Compound & Space group & Functional & Calculated least direct gap [eV] \\
\hline
Ni5Al6O14 & P-1 & HSE06 & 4.75 \\